DFT results

compound, system, method, remark, result
"hydroxylated α-Al2O3(0001), with 15.3 bridging OH per nm²", "Zn atom (in C2H5Zn; bonded to C, and to 3 O of the surface) of the adsorbed product of the step O-H* + ZnEt2 → O-ZnEt* + C2H6, coverage 0.73 per nm²", r2SCAN+rVV10, the product may have lower forms, r(Zn-C) 1.93 Å; d_min(Zn_ads–O_surf) 1.85 Å; Zn-O bond length to surface (max) 2.28 Å; height above the topmost non-hydrogen atom of the adsorbate-free surface 1.5 Å
an adlayer of atomic I on Si-terminated TaSi2(10-12), 1.53 nm² cell, optB88-vdW//rev-vdW-DF2, not checked against measurements; the surface itself rearranges, "average formation energy per adsorbed species at 7.9 per square nanometre, relative to I2 in the gas phase -1.23 eV"
Ge, "silicon at a substitutional site paired with a hydrogen interstitial defect, C_3v configuration in the +1 charge state, lattice constants fixed at measured values", PBEsol, -, "bond length r(H–Si) at the defect centre (64-site cell, one-point Brillouin-zone sampling) 1.585 Å"
amorphous In-Ga-Zn oxide (In:Ga:Zn = 1:3:6), "O atom (bonded to 1 Ga and 2 Zn; 2.95 Å from the defect) at an O vacancy (charge 0; the missing O was bonded to 1 Ga and 3 Zn; nearest metals Ga at 1.6 Å, Zn at 1.6 Å, Zn at 1.9 Å, Zn at 2.5 Å and Zn at 3.3 Å)", r2SCAN, such values missed their lab check; a learned potential made the glass, ¹⁷O quadrupole coupling C_Q (eQV_zz/h) 3.92 MHz; quadrupolar asymmetry parameter η_Q 0.79